Computed values

We ran HISS+SOC on Ba2HfTiRh2As4 in C222, orthorhombic and found that its calculated band gap is 0.00 eV. We ran optPBE-vdW on Be2ZnCdTe4 in Pm and found that its calculated band gap is 1.62 eV. We ran DFT-HSE06 on RuIrNi2Si8 in P4/mmm and found that its calculated band gap is 0.00 eV. When GeSi2 in Imma, orthorhombic (pressure: 2 GPa) is calculated with DFT-HSE06, the calculated band gap is 1.02 eV. We ran TASK on CdSiPAs in I212121, orthorhombic and found that its calculated band gap is 2.03 eV. We ran DFT-PBEsol on sodium gold fluoride (NaAuF2) in P63/mmc, hexagonal and found that its calculated band gap is 0.00 eV. When La2OCl in R-3m, rhombohedral is calculated with HSE03+SOC, the calculated band gap is 0.00 eV. When magnesium zirconium nitride (MgZrN2) in I41/amd, tetragonal ((001)-plane biaxial strain: -3%, cell clamped out of plane) is calculated with DFT-HSE06, the calculated band gap is 1.60 eV. We ran HISS on Ta2ZrMoC4 in Pmmm and found that its calculated band gap is 0.00 eV. When calcium magnesium aluminum nitride (CaMg2Al2N4) in Cm, monoclinic is calculated with evGW0@r2SCAN, the calculated band gap is 3.73 eV. When ScInGaAl3P6 in P3, trigonal is calculated with DFT-PBEsol, the calculated band gap is 1.65 eV. We ran SCAN0 on zinc-blende BP in F-43m and found that its calculated band gap is 2.83 eV. In experiments on BP (F-43m), the band gap is 2.0 eV (298 K). We ran HSE12+SOC on Hg8S7Se in P3m1, trigonal and found that its calculated band gap is 0.22 eV. When 2H-YCuO2 in P63/mmc is calculated with QSGW, the calculated band gap is 5.21 eV. Measurements on YCuO2 (phase not stated) find an optical gap of 3.5 eV. When InGa3P2Sb2 in Pm, monoclinic is calculated with DFT-HSE06, the calculated band gap is 0.00 eV. We ran DFT-HSE06 on potassium gallium bromide (KGaBr3) in C2/m, monoclinic and found that its calculated band gap is 4.14 eV. When Sr4MgAsP7 in Cm, monoclinic is calculated with DFT-r2SCAN, the calculated band gap is 1.27 eV. When gold rhodium oxide (AuRhO2) in P63/mmc, hexagonal is calculated with HSE12s, the calculated band gap is 2.00 eV. When ZnIn2GeO6 in P-3m1, trigonal (at the lattice parameters of ZnGa2GeO6) is calculated with DFT (LDA), the calculated band gap is 0.00 eV. When Ga5PSb4 in R3m (on the lattice of In5PSb4) is calculated with HSEsol, the calculated band gap is 0.00 eV. When La2CuAuZn4SnGe in Amm2, orthorhombic is calculated with WC, the calculated band gap is 0.00 eV. When lutetium zirconium nitride (LuZr2N3) in P-3m1, trigonal is calculated with DFT-HSE06, the calculated band gap is 0.00 eV. We ran DFT-PBEsol on Zr4Si2CN in P-3m1, trigonal (biaxial ε∥ = -0.75%, (0001) plane) and found that its calculated band gap is 0.00 eV. We ran MS-B86bl on magnesium titanium indium nitride (MgTi4InN2) in P-6m2, hexagonal and found that its calculated band gap is 0.00 eV.